Simulation summary

With DFT (r2SCAN), we obtain for Sc6SnS4 (space group Cmcm) a shortest Sc–S bond length of 2.50 Å and a shortest Sc–Sn bond length of 2.92 Å.